Simulation summary

We ran r2SCAN on Sr₂ZnPtO₆ (#148) and found that its ε″ (interband, 0.5 eV) is 6.6, its ε″ (interband, 0.75 eV) is 6.1, its ε″ (interband, 1 eV) is 5.5, its ε″ (interband, 1.25 eV) is 4.2, its ε″ (interband, 1.5 eV) is 4.2 and its ε″ (interband, 2 eV) is 2.7.
We ran r2SCAN on PdCu₅Zn₆ (#65) and found that its spectral width of the hyperbolic regime is 0.00 eV and its mean imaginary dielectric constant ε₂ due to interband transitions at wavelengths of 800 to 2500 nm is 21.